wurtzite OZn, In on the Zn site neighboring N on the O site, charge 0, C3v symmetry, atom: the defect's N, with 3 Zn and 1 In as neighbours by r2SCAN => largest wavenumber from the one-atom partial Hessian (rest of the lattice frozen) 614 cm⁻¹, single-atom vibrational frequency along the axis of intermediate stiffness with all other atoms frozen 589 cm⁻¹, ν̃_E (softest axis, all other atoms fixed) 582 cm⁻¹
amorphous InGaZnO4 with 6.9 OH per nm², O atom (in C5H8InO3; bonded to H and In, and to In of the surface; donating an H bond to O) of the adsorbed product of the step O-In(acac)2* + H2O → O-In(OH)(acac)* + Hacac (earlier: In(acac)3 binds at O-H and loses acac as Hacac), coverage 0.86 per nm² by HSE06 ΔSCF on r2SCAN+rVV10 geometries (remark: its lab check passed, but had no case like this; one small patch, and a learned potential made the glass; the surface is metastable, as it has a lower form; the product may have lower forms) => O 1s core-level binding energy (CLBE, from the surface's pre-adsorption vacuum level, aligned to one measured peak) 535.53 eV, O 1s BE shift from the substrate signal 0.99 eV